1. Cl elimination from adsorbed SiClF to adsorbed SiF on Si-terminated ZrSi₂(021) (lattice axes c < a < b): RPBE//rev-vdW-DF2 (remark: the barrier may be too low, as DFT didn't follow the whole path; the saddle is mainly another motion than the bond's breaking) activation energy from the adsorbed reactant 0.38 eV
2. HF₂⁻-induced splitting of Ge(OH)₃-OGe(OH)₃ (GeO₂ model cluster) at its Ge–O bond under aqueous conditions, no added explicit water, 1 mol L⁻¹ etchant, associative reaction path: PBE0-D3(BJ)/SMD//B3LYP-D4 (remark: this method missed its lab check; the vibrations don't confirm a saddle; with so few waters the barrier may be far off) largest free energy barrier at 25 °C measured from the reactants or any preceding minimum 35.3 kJ mol⁻¹, per-bond log10 TST rate (rate in s⁻¹) for 1 M etchant at T = 25 °C 6.6
3. amorphous In-Ga-Zn-O (In:Ga:Zn = 1:3:6), Zn atom (neighbours O at 1.98, 2.02 and 2.03 Å; H at 1.69 Å; nearest metal Zn at 2.86 Å; 1.69 Å from the defect) at an O vacancy holding one H (charge -1; as H on metal; the missing O was bonded to 1 Ga and 3 Zn; nearest metals Zn at 1.5 Å, Ga at 1.7 Å, Zn at 2.0 Å, Zn at 2.3 Å and Ga at 3.5 Å): LAK ΔSCF on r²SCAN geometries (remark: not checked against measurements; a learned potential made the glass; metals trap two of the electrons, and in HSE06 such forms are almost never as stable as charge +1; without the cell's charged background, about 0.2 eV higher per unit of positive charge) Zn 2p core-level shift (CLS) from the mean Zn binding energy in the pristine film 0.42 eV
4. HZO in Pc, tungsten-hydrogen pair (W(Hf)–Hᵢ), net spin moment: 1 μB for charge -2, 0 μB for charge -3, metastable defect configuration for charge -3: HISS + one-dimensional multiphonon theory with HSE06 coupling (remark: such values missed their lab check badly, and real capture can be far faster) electron capture cross section by direct multiphonon emission at 300 K for the defect in charge state -2 2.2e-19 cm²
5. diamond(100)-(2×1), with one H on each dimer atom, after replacing 4.0 H per nm² by Cl, 1.01 nm² cell: rev-vdW-DF2//r²SCAN+rVV10 (remark: r2SCAN+rVV10 missed its lab check on level shifts) modification-induced vacuum level shift, measured against the potential deep inside the slab 1.35 eV
6. zincblende gallium antimonide, oxygen incorporated on the antimony sublattice (O(Sb)), charge state -1, off-center O, free-carrier scattering neglected, defect concentration 1×10²⁰ cm⁻³, 300 K, RTA: PBEsol (partly with r²SCAN force constants) + T-matrix and Boltzmann transport (remark: the same calculation in r2SCAN missed its lab check on dopants that give free carriers; the defect's scattering is probably a little low; from a small supercell, whose images affect the defect strongly; the host's gap nearly or wholly closes in this functional; sensitive to a small gap between the defect's levels) phonon frequency f_50 at 50% of the accumulated κph 0.75 THz, phonon mean free path Λ corresponding to a normalized cumulative thermal conductivity of 50% 230 nm
7. bare CoSi2(111), ending in a Si-Co-Si trilayer, ordered monolayer of the thiol C18H38S (R-SH → RS* + ½ H2, R = octadecyl), coverage 4.1 molecules nm⁻², 2 per surface cell: optB88-vdW on rev-vdW-DF2 geometries (remark: this kind of calculation missed its lab check; such changes were mostly too negative; noisy by about 0.05 eV) change in work function after coating (Δφ) -1.80 eV
8. 2×1-reconstructed 3C-SiC(001) surface, otherwise fully H-terminated, reaction NH3(g) → NH2* + H* (dissociative adsorption) at the two atoms of one dimer (bare Si and bare Si), 1.52 nm² slab cell: r²SCAN+rVV10 (remark: this method missed its lab check on barriers) ΔE‡ (from the adsorbed state) 0.80 eV, transition state energy with respect to the isolated reactants -0.98 eV, energy barrier of the reverse step 2.52 eV